Simulation summary

HSE06 on r2SCAN+rVV10 geometries gives a freestanding (110)-oriented tetragonal Hf0.5Zr0.5O2 (P42/nmc) thin film with a thickness of 6 cation layers (indexed with a = 3.6 Å, b = 3.6 Å, c = 5.2 Å, Hf and Zr on alternating planes, each surface with 2 NH in place of O per 26 Å²) (remark: not checked against measurements; the bare film is only metastable; it may have no barrier to the lower form; only metastable) a surface functionalization energy per O replaced by NH (from the bare film, reactant NH3, byproduct H2O, negative if downhill) of 0.799 eV. DD-PBE0 on HSE06 geometries predicts that the (Te_As–O_As) defect complex in cubic gallium monoarsenide (charge +1, spin 1/2, about C1 symmetry, nucleus: Ga with 3 As at 2.46 Å, with the most spin) (remark: this charge is never the stable one) has a Voronoi atomic spin population ρ of 0.328 electrons.